Computed values

HSE06 gives K3AuO2 [Ibam] (on the lattice of K3AgO2) (remark: without LO-TO splitting) a highest optical phonon frequency at Γ of 494 cm-1.

r²SCAN0 predicts that TiSi4C5 [I-4m2, tetragonal] has a theoretical smallest direct gap of 2.744 eV.

PBEsol gives Ag8SF6 [R-3, rhombohedral] (+1% biaxial strain in the (10-10) plane) a min. optical phonon freq. at Γ (imag. as negative) of 29.53 cm-1.

DSH gives rhombohedral molybdenum disulfide (+1% uniaxial strain along [0001]) a theoretical smallest direct gap of 2.183 eV.

r²SCAN+D3(BJ) predicts that In2Se5S [P1, triclinic] (+2% uniaxial strain along [001], other dimensions held) has an average distance from each atom to its closest neighbor of 2.433 Å, a minimum first-shell coordination distance d_min of In of 2.485 Å and a longest In bond length in the first coordination shell of 2.662 Å.

rigid-ion Morse (force field) gives rhombohedral barium titanate (+1.5% uniaxial strain along [11-20]) (remark: doubtful) a total energy per atom referenced to zero strain of 1.995 meV per atom and a uniaxial stress (tension positive) of 3.306 GPa.

Stillinger-Weber (force field) gives Zn5S4Te [I-4m2] a G_VRH of 26.67 GPa, an E_VRH of 72.68 GPa, a C11 of 159.7 GPa, a C12 of 62.11 GPa, a C13 of 67.73 GPa and a C33 of 99.49 GPa.

r2SCAN predicts that Mg2Cd3S2Se3 [R3m] has a static dielectric constant κ of 8.

GW (G0W0 from HSE06) predicts that 1T-SnSe2 [P-3m1] (-1.5% biaxial strain in the (0001) plane) has a theoretical smallest direct gap of 2.075 eV. Measurements on unstrained SnSe2 (CdI2 type, P-3m1) find a smallest direct gap of 1.97 eV (single crystal, 77 K, allowed direct transitions, optical absorption edge).

HSE06+BSE gives magnesium metasilicate post-perovskite a lowest direct exciton binding energy of 0.512 eV, a first bright exciton energy EX of 6.675 eV and a real part of the complex refractive index at 589 nm with excitonic effects of 1.814. When MgSiO3 (enstatite (orthorhombic)) is measured, the refractive index is 1.65 (at 589 nm, single value).

PBEsol predicts that GaAlN2 [R-3m] (at 9 GPa) has a min. optical phonon freq. at Γ (imag. as negative) of 145.1 cm-1, an isotropic average of the lattice thermal conductivity tensor at room temperature of 17.51 W/mK, a lattice contribution to the thermal conductivity normal to the c axis at room temperature of 20.10 W/mK, a κL along the c axis at room temperature of 12.33 W/mK and a Tr(κL)/3 at room temperature with zero isotopic mass variance of 17.66 W/mK.

r²SCAN+D3(BJ) gives TiF [R-3m] (-2% biaxial strain in the (0001) plane) a density of electronic states g(E) within roughly 0.2 eV on either side of the Fermi level of 0.319 states/eV per atom, a ⟨vF⟩ of 1.927 10⁵ m/s, a total energy per atom referenced to zero strain of 9.349 meV per atom and a half-trace of the in-plane stress tensor (compression negative) of -5.995 GPa.